Simulation summary

r2SCAN+rVV10 run on ZnAlAsSe [Pmm2, #25] finished: bulk modulus B = 70 GPa
DFT (r2SCAN) run on BaInO [P4/mmm] finished: bulk modulus B = 57 GPa
r2SCAN+U run on CaNi2(VO)2(PO4)4 [Pmc21, #26] finished: bulk modulus B = 88 GPa
r2SCAN+rVV10 run on LiInGaAsTe2 [Imm2] finished: bulk modulus B = 39 GPa
DFT (r2SCAN) run on CsRbGa2TaO5(AsO4) [Pm, #6] finished: bulk modulus B = 60 GPa
r2SCAN+rVV10 run on TbRh3B2 [P6/mmm] finished: bulk modulus B = 233 GPa
r2SCAN+rVV10 run on Rb2TiAl2P4 (rubidium titanium aluminum phosphide) [P42/mcm, #132] finished: bulk modulus B = 37 GPa
DFT (r2SCAN) run on GaZr4N3 (gallium zirconium nitride) [P63/mmc, #194] finished: bulk modulus B = 194 GPa
DFT (r2SCAN) run on CaAs2O6 [P-31m, #162] finished: bulk modulus B = 133 GPa
DFT (r2SCAN) run on CaRuAl4As2 [R-3m] finished: bulk modulus B = 82 GPa
r2SCAN+rVV10 run on In3Te (indium telluride) [R-3m, #166] finished: bulk modulus B = 40 GPa
DFT (r2SCAN) run on Sc2PS [R-3m] finished: bulk modulus B = 102 GPa
DFT (r2SCAN) run on IrGaSi (iridium gallium silicide) [Aea2, #41] finished: bulk modulus B = 176 GPa
r2SCAN+rVV10 run on RbInAs4 (rubidium indium arsenide) [C2, #5] finished: bulk modulus B = 22 GPa
DFT (r2SCAN) run on PtRh3O7 (platinum rhodium oxide) [P-1, #2] finished: bulk modulus B = 224 GPa
DFT (r2SCAN) run on CsRbWO2F4 [Ama2] finished: bulk modulus B = 27 GPa
DFT (r2SCAN) run on Sm2Al3O6N [P-421m, #113] finished: bulk modulus B = 140 GPa
DFT (r2SCAN) run on CuInSeS [Pmm2, #25] finished: bulk modulus B = 68 GPa
DFT (r2SCAN) run on MgBeBN [P-3m1] finished: bulk modulus B = 175 GPa
DFT (r2SCAN) run on Co5Be3GeSi [R3m, #160] finished: bulk modulus B = 232 GPa
DFT (r2SCAN) run on Ba6Bi7O21 [R-3] finished: bulk modulus B = 121 GPa
DFT (r2SCAN) run on intermetallic LaCuZn12 [Fm-3c, #226] finished: bulk modulus B = 98 GPa
DFT (r2SCAN) run on Cs2LiCu5Se6 (cesium lithium copper selenide) [P42/nnm, #134] finished: bulk modulus B = 51 GPa
DFT (r2SCAN) run on K2SrHgSbAs [Pmc21, #26] finished: bulk modulus B = 24 GPa